[GGA-PBEsol] WC-type tantalum nitride(112̄0), 5.8 Å film: electronic DOS in a window of about ±0.2 eV centered on the Fermi energy = 0.562 states/eV per atom
[GGA-PBEsol] V₃B₂(100) [P4/mbm], 11.4 Å film: electronic DOS in a window of about ±0.2 eV centered on the Fermi energy = 0.633 states/eV per atom
[RPBE] LaMnSi2 [Cmcm], (001) surface, 6.0 Å film: electronic DOS in a window of about ±0.2 eV centered on the Fermi energy = 0.496 states/eV per atom, spin polarization ratio near the Fermi energy = -31.13 %, maximum atom-resolved spin moment = 3.135 Bohr magnetons
[GGA-PBEsol] ZrMoP₂ [Imm2]: electronic DOS in a window of about ±0.2 eV centered on the Fermi energy = 0.283 states/eV per atom, avg. Fermi velocity v_F = 2.679 10⁵ m/s
[GGA-PBE] Ca2PtZn [Amm2]: electronic DOS in a window of about ±0.2 eV centered on the Fermi energy = 0.566 states/eV per atom, avg. Fermi velocity v_F = 4.859 10⁵ m/s
[r2SCAN meta-GGA] W₄Mo(010) [Fmmm], 4.5 Å film: electronic DOS in a window of about ±0.2 eV centered on the Fermi energy = 0.962 states/eV per atom
[GGA-PBEsol] Pd2GeSi [P21], (100) surface, 9.8 Å film: electronic DOS in a window of about ±0.2 eV centered on the Fermi energy = 0.347 states/eV per atom
[DFT-LDA] CoNiGeSi [P21]: electronic DOS in a window of about ±0.2 eV centered on the Fermi energy = 0.449 states/eV per atom
[r2SCAN meta-GGA] rhombohedral antimony(112̄0) [R3̄m], 8.8 Å film (remark: doubtful): electronic DOS in a window of about ±0.2 eV centered on the Fermi energy = 0.141 states/eV per atom
[r²SCAN+rVV10] hcp cadmium(101̄0) [P6₃/mmc], 15.2 Å film (remark: doubtful): electronic DOS in a window of about ±0.2 eV centered on the Fermi energy = 0.325 states/eV per atom
[GGA-PBE] CoCu [P6̄m2]: electronic DOS in a window of about ±0.2 eV centered on the Fermi energy = 0.979 states/eV per atom, avg. Fermi velocity v_F = 3.215 10⁵ m/s, spin polarization ratio near the Fermi energy = -65.36 %, maximum atom-resolved spin moment = 1.563 Bohr magnetons
[GGA-PBEsol] IrAl₃ [R3̄m]: electronic DOS in a window of about ±0.2 eV centered on the Fermi energy = 0.397 states/eV per atom